Calculated properties

Ni2BiAs (space group Pbcm, No. 57); r²SCAN; ε2 at 0.5 eV excluding the intraband (Drude) term 122; ε2 at 0.75 eV excluding the intraband (Drude) term 60; ε2 at 1 eV excluding the intraband (Drude) term 44; ε2 at 1.25 eV excluding the intraband (Drude) term 31; ε2 at 1.5 eV excluding the intraband (Drude) term 22; ε2 at 2 eV excluding the intraband (Drude) term 15
PdGeAs4 (space group P21/c, No. 14); r²SCAN; ε2 at 0.5 eV excluding the intraband (Drude) term 25; ε2 at 0.75 eV excluding the intraband (Drude) term 33; ε2 at 1 eV excluding the intraband (Drude) term 34; ε2 at 1.25 eV excluding the intraband (Drude) term 33; ε2 at 1.5 eV excluding the intraband (Drude) term 34; ε2 at 2 eV excluding the intraband (Drude) term 30
La2Pd3Ge2 (space group C2/m, No. 12); r²SCAN; ε2 at 3 eV excluding the intraband (Drude) term 14; ε2 at 5 eV excluding the intraband (Drude) term 7.8
SrAu5 (space group R32, No. 155); r²SCAN; ε2 at 3 eV excluding the intraband (Drude) term 6.8; ε2 at 5 eV excluding the intraband (Drude) term 5.6
Au7Ga (space group Fm-3m); r²SCAN; ε2 at 0.5 eV excluding the intraband (Drude) term 109; ε2 at 0.75 eV excluding the intraband (Drude) term 64; ε2 at 1 eV excluding the intraband (Drude) term 25; ε2 at 1.25 eV excluding the intraband (Drude) term 14; ε2 at 1.5 eV excluding the intraband (Drude) term 12; ε2 at 2 eV excluding the intraband (Drude) term 10
LaNi4In6 (space group I-42m, No. 121); r²SCAN; ε2 at 0.5 eV excluding the intraband (Drude) term 24; ε2 at 0.75 eV excluding the intraband (Drude) term 35; ε2 at 1 eV excluding the intraband (Drude) term 42; ε2 at 1.25 eV excluding the intraband (Drude) term 32; ε2 at 1.5 eV excluding the intraband (Drude) term 26; ε2 at 2 eV excluding the intraband (Drude) term 33
RbCuScSe3 (space group P21/m, No. 11); r2SCAN+rVV10; ε2 at 3 eV excluding the intraband (Drude) term 3.3; ε2 at 5 eV excluding the intraband (Drude) term 5.4
Sc3Zn2Si3 (space group Cmcm, No. 63); r²SCAN; ε2 at 3 eV excluding the intraband (Drude) term 15; ε2 at 5 eV excluding the intraband (Drude) term 11
Hf5GaSn3 (space group P63/mcm); r²SCAN; ε2 at 0.5 eV excluding the intraband (Drude) term 41; ε2 at 0.75 eV excluding the intraband (Drude) term 34; ε2 at 1 eV excluding the intraband (Drude) term 23; ε2 at 1.25 eV excluding the intraband (Drude) term 20; ε2 at 1.5 eV excluding the intraband (Drude) term 16; ε2 at 2 eV excluding the intraband (Drude) term 18
YPdGe2 (space group Immm); r²SCAN; ε2 at 0.5 eV excluding the intraband (Drude) term 47; ε2 at 0.75 eV excluding the intraband (Drude) term 31; ε2 at 1 eV excluding the intraband (Drude) term 21; ε2 at 1.25 eV excluding the intraband (Drude) term 24; ε2 at 1.5 eV excluding the intraband (Drude) term 24; ε2 at 2 eV excluding the intraband (Drude) term 20
Sr3Zn2Ge3 (space group Cmcm, No. 63); r²SCAN; ε2 at 0.5 eV excluding the intraband (Drude) term 4.8; ε2 at 0.75 eV excluding the intraband (Drude) term 7.0; ε2 at 1 eV excluding the intraband (Drude) term 14; ε2 at 1.25 eV excluding the intraband (Drude) term 15; ε2 at 1.5 eV excluding the intraband (Drude) term 17; ε2 at 2 eV excluding the intraband (Drude) term 23
LaPd2Au10 (space group Fmmm); r²SCAN; ε2 at 0.5 eV excluding the intraband (Drude) term 70; ε2 at 0.75 eV excluding the intraband (Drude) term 61; ε2 at 1 eV excluding the intraband (Drude) term 38; ε2 at 1.25 eV excluding the intraband (Drude) term 26; ε2 at 1.5 eV excluding the intraband (Drude) term 20; ε2 at 2 eV excluding the intraband (Drude) term 18
Ti3TaGa2C2 (space group P3m1, No. 156); r²SCAN; ε2 at 0.5 eV excluding the intraband (Drude) term 32; ε2 at 0.75 eV excluding the intraband (Drude) term 33; ε2 at 1 eV excluding the intraband (Drude) term 30; ε2 at 1.25 eV excluding the intraband (Drude) term 22; ε2 at 1.5 eV excluding the intraband (Drude) term 22; ε2 at 2 eV excluding the intraband (Drude) term 19
C14 CeOs2 (space group P63/mmc, No. 194); r²SCAN; ε2 at 3 eV excluding the intraband (Drude) term 21; ε2 at 5 eV excluding the intraband (Drude) term 12
Sc4MnGa3 (space group R-3m, No. 166); r²SCAN; ε2 at 0.5 eV excluding the intraband (Drude) term 30; ε2 at 0.75 eV excluding the intraband (Drude) term 24; ε2 at 1 eV excluding the intraband (Drude) term 17; ε2 at 1.25 eV excluding the intraband (Drude) term 16; ε2 at 1.5 eV excluding the intraband (Drude) term 19; ε2 at 2 eV excluding the intraband (Drude) term 20
YScCu10 (space group Pmmm, No. 47); r²SCAN; ε2 at 3 eV excluding the intraband (Drude) term 9.9; ε2 at 5 eV excluding the intraband (Drude) term 5.5
Ba2Pd2Ga3 (space group C2/m, No. 12); r²SCAN; ε2 at 0.5 eV excluding the intraband (Drude) term 58; ε2 at 0.75 eV excluding the intraband (Drude) term 40; ε2 at 1 eV excluding the intraband (Drude) term 29; ε2 at 1.25 eV excluding the intraband (Drude) term 21; ε2 at 1.5 eV excluding the intraband (Drude) term 17; ε2 at 2 eV excluding the intraband (Drude) term 14
PrCo2Ge2 (space group I4/mmm, No. 139); r²SCAN; ε2 at 0.5 eV excluding the intraband (Drude) term 51; ε2 at 0.75 eV excluding the intraband (Drude) term 30; ε2 at 1 eV excluding the intraband (Drude) term 20; ε2 at 1.25 eV excluding the intraband (Drude) term 16; ε2 at 1.5 eV excluding the intraband (Drude) term 14; ε2 at 2 eV excluding the intraband (Drude) term 13
Mg4Ag3In (space group P4/mmm, No. 123); r²SCAN; ε2 at 0.5 eV excluding the intraband (Drude) term 54; ε2 at 0.75 eV excluding the intraband (Drude) term 46; ε2 at 1 eV excluding the intraband (Drude) term 27; ε2 at 1.25 eV excluding the intraband (Drude) term 39; ε2 at 1.5 eV excluding the intraband (Drude) term 41; ε2 at 2 eV excluding the intraband (Drude) term 18
BaNi2Bi2 (space group I4/mmm, No. 139); r²SCAN; ε2 at 3 eV excluding the intraband (Drude) term 9.5; ε2 at 5 eV excluding the intraband (Drude) term 8.7
Ba4Si23 (space group Pm-3n); r²SCAN; ε2 at 3 eV excluding the intraband (Drude) term 21; ε2 at 5 eV excluding the intraband (Drude) term 12
Th3Au2Si4 (space group C2/m, No. 12); r²SCAN; ε2 at 0.5 eV excluding the intraband (Drude) term 55; ε2 at 0.75 eV excluding the intraband (Drude) term 51; ε2 at 1 eV excluding the intraband (Drude) term 36; ε2 at 1.25 eV excluding the intraband (Drude) term 31; ε2 at 1.5 eV excluding the intraband (Drude) term 28; ε2 at 2 eV excluding the intraband (Drude) term 18
Hf4AgAu (space group P4/mmm, No. 123); r²SCAN; ε2 at 0.5 eV excluding the intraband (Drude) term 30; ε2 at 0.75 eV excluding the intraband (Drude) term 38; ε2 at 1 eV excluding the intraband (Drude) term 36; ε2 at 1.25 eV excluding the intraband (Drude) term 25; ε2 at 1.5 eV excluding the intraband (Drude) term 26; ε2 at 2 eV excluding the intraband (Drude) term 18
LaCuZn (space group C2/m, No. 12); r²SCAN; ε2 at 0.5 eV excluding the intraband (Drude) term 80; ε2 at 0.75 eV excluding the intraband (Drude) term 52; ε2 at 1 eV excluding the intraband (Drude) term 48; ε2 at 1.25 eV excluding the intraband (Drude) term 34; ε2 at 1.5 eV excluding the intraband (Drude) term 26; ε2 at 2 eV excluding the intraband (Drude) term 18